Si dangling bond (backed by three O) with added OH near the interface of SiO2 on Si(110), 4.3 Å into the amorphous SiO2 from interface 2 by HISS (remark: one site in one model; the site was built around H, so may be tight; a lower structure may be missing; not checked against measurements) => binding energy of OH at the defect relative to a free OH radical (positive if bound), same charge 0 before and after 6.08 eV, binding energy (positive if bound) relative to a free OH radical (Fermi level at the VBM of Si) 5.00 eV, binding energy (positive if bound) relative to a free OH radical (Fermi level at mid-gap of Si) 5.70 eV, binding energy (positive if bound) relative to a free OH radical (Fermi level at the CBM of Si) 6.08 eV
Si dangling bond (backed by two O and one Ge) with added OH near the interface of SiO2 on Ge(001), 1.1 Å into the amorphous SiO2 from interface 2 by HISS (remark: one site in one model; the site was built around H, so may be tight; a lower structure may be missing; not checked against measurements) => binding energy (positive if bound) relative to a free OH radical (Fermi level at the VBM of Ge) 4.31 eV, binding energy (positive if bound) relative to a free OH radical (Fermi level at mid-gap of Ge) 4.77 eV, binding energy (positive if bound) relative to a free OH radical (Fermi level at the CBM of Ge) 5.24 eV
a Si dangling bond (backed by two Si and one O) with added OH near the interface of HfO2/SiO2 on Si(001), 0.6 Å into the Si from interface 1, the upper (001) face of Si against SiO2 by HISS (remark: one site in one model; the site was built around H, so may be tight; a lower structure may be missing; not checked against measurements) => binding energy of OH at the defect relative to a free OH radical (positive if bound), same charge 0 before and after 4.93 eV, binding energy (positive if bound) relative to a free OH radical (Fermi level at the VBM of Si) 4.43 eV, binding energy (positive if bound) relative to a free OH radical (Fermi level at mid-gap of Si) 4.93 eV, binding energy (positive if bound) relative to a free OH radical (Fermi level at the CBM of Si) 4.93 eV
an In dangling bond (backed by two As and one O) with added OH near the interface of HfO2 on In-terminated InAs(001), 0.2 Å into the InAs from interface 1, the upper cation-terminated (001) face of InAs against HfO2 by HSE06 hybrid DFT (remark: one site in one model; the site was built around H, so may be tight; a lower structure may be missing; the passivant also bonds to other atoms; a nearby site is lower; a lower state of another sort isn't counted; not checked against measurements) => binding energy of OH at the defect relative to a free OH radical (positive if bound), same charge 0 before and after 3.80 eV, binding energy (positive if bound) relative to a free OH radical (Fermi level at the VBM of InAs) 2.79 eV, binding energy (positive if bound) relative to a free OH radical (Fermi level at mid-gap of InAs) 2.91 eV, binding energy (positive if bound) relative to a free OH radical (Fermi level at the CBM of InAs) 3.04 eV
a Si dangling bond (backed by two O and one Si) with added OH near the interface of SiO2 on Si0.75Ge0.25(110) strained to Si, 1.4 Å into the amorphous SiO2 from interface 1 by HISS (remark: one site in one model; the site was built around H, so may be tight; a lower structure may be missing; not checked against measurements) => binding energy of OH at the defect relative to a free OH radical (positive if bound), same charge 0 before and after 5.52 eV, binding energy (positive if bound) relative to a free OH radical (Fermi level at the VBM of Si0.75Ge0.25) 5.03 eV, binding energy (positive if bound) relative to a free OH radical (Fermi level at mid-gap of Si0.75Ge0.25) 5.52 eV, binding energy (positive if bound) relative to a free OH radical (Fermi level at the CBM of Si0.75Ge0.25) 5.52 eV
As dangling bond (backed by one As, one Ga and one In) with added OH near the interface of Al2O3 on As-terminated In0.5Ga0.5As(001), 0.9 Å into the In0.5Ga0.5As from interface 1, the upper As-terminated (001) face of In0.5Ga0.5As against Al2O3 by HSE06 hybrid DFT (remark: one site in one model; the carrier is trapped on other atoms nearby; the site was built around H, so may be tight; a lower structure may be missing; the passivant also bonds to other atoms; a nearby site is lower; a lower state of another sort isn't counted; not checked against measurements) => binding energy of OH at the defect relative to a free OH radical (positive if bound), same charge 0 before and after 3.39 eV
C dangling bond (backed by three Si) with added OH near the interface of SiO2 on the polar faces of 4H-SiC, 1.0 Å into the 4H-SiC from interface 2, the C face, (000-1), of 4H-SiC against SiO2 by HISS (remark: one site in one model; the site was built around H, so may be tight; a lower structure may be missing; not checked against measurements) => binding energy of OH at the defect relative to a free OH radical (positive if bound), same charge 0 before and after 3.00 eV, binding energy (positive if bound) relative to a free OH radical (Fermi level at the VBM of 4H-SiC) 3.00 eV, binding energy (positive if bound) relative to a free OH radical (Fermi level at mid-gap of 4H-SiC) 3.00 eV, binding energy (positive if bound) relative to a free OH radical (Fermi level at the CBM of 4H-SiC) 1.52 eV
Si dangling bond (backed by two Si and one O) with added OH near the interface of Al2O3 on Si(001), 0.6 Å into the Si from interface 2, the lower (001) face of Si against Al2O3 by r2SCAN meta-GGA (remark: one site in one model; the site was built around H, so may be tight; a lower structure may be missing; the passivant also bonds to other atoms; not checked against measurements) => binding energy of OH at the defect relative to a free OH radical (positive if bound), same charge 0 before and after 5.22 eV, binding energy (positive if bound) relative to a free OH radical (Fermi level at the VBM of Si) 5.22 eV, binding energy (positive if bound) relative to a free OH radical (Fermi level at mid-gap of Si) 5.12 eV, binding energy (positive if bound) relative to a free OH radical (Fermi level at the CBM of Si) 4.74 eV
Si4O5N2 on Si(001), Si dangling bond (backed by three Si, a model of the Pb1 centre) with added OH near the interface, 1.1 Å into the Si from interface 2 by r2SCAN meta-GGA (remark: one site in one model; the site was built around H, so may be tight; a lower structure may be missing; not checked against measurements) => binding energy of OH at the defect relative to a free OH radical (positive if bound), same charge 0 before and after 4.22 eV, binding energy (positive if bound) relative to a free OH radical (Fermi level at the VBM of Si) 4.22 eV, binding energy (positive if bound) relative to a free OH radical (Fermi level at mid-gap of Si) 4.22 eV, binding energy (positive if bound) relative to a free OH radical (Fermi level at the CBM of Si) 4.22 eV
Ga dangling bond (backed by three N) with added OH near the interface of SiO2 on the polar faces of GaN, 0.7 Å into the GaN from interface 1, the Ga face, (0001), of GaN against SiO2 by r2SCAN meta-GGA (remark: one site in one model; the site was built around H, so may be tight; a lower structure may be missing; the passivant also bonds to other atoms; not checked against measurements) => binding energy of OH at the defect relative to a free OH radical (positive if bound), same charge 0 before and after 4.66 eV, binding energy (positive if bound) relative to a free OH radical (Fermi level at the CBM of GaN) 4.66 eV
a Si dangling bond (backed by two Si and one Ge) with added OH near the interface of HfO2/SiO2 on Si0.75Ge0.25(001) strained to Si, 0.5 Å into the Si0.75Ge0.25 from interface 1, the upper (001) face of Si0.75Ge0.25 against SiO2 by HSE06 hybrid DFT (remark: one site in one model; the site was built around H, so may be tight; a lower structure may be missing; not checked against measurements) => binding energy of OH at the defect relative to a free OH radical (positive if bound), same charge 0 before and after 4.68 eV, binding energy (positive if bound) relative to a free OH radical (Fermi level at the VBM of Si0.75Ge0.25) 4.68 eV, binding energy (positive if bound) relative to a free OH radical (Fermi level at mid-gap of Si0.75Ge0.25) 4.68 eV, binding energy (positive if bound) relative to a free OH radical (Fermi level at the CBM of Si0.75Ge0.25) 4.33 eV
Ge dangling bond (backed by two Ge and one O) with added OH near the interface of Al2O3 on Ge(001), 0.8 Å into the Ge from interface 1, the upper (001) face of Ge against Al2O3 by r2SCAN meta-GGA (remark: one site in one model; the site was built around H, so may be tight; a lower structure may be missing; the passivant also bonds to other atoms; not checked against measurements) => binding energy of OH at the defect relative to a free OH radical (positive if bound), same charge 0 before and after 4.19 eV, binding energy (positive if bound) relative to a free OH radical (Fermi level at the VBM of Ge) 4.10 eV, binding energy (positive if bound) relative to a free OH radical (Fermi level at mid-gap of Ge) 3.96 eV, binding energy (positive if bound) relative to a free OH radical (Fermi level at the CBM of Ge) 3.83 eV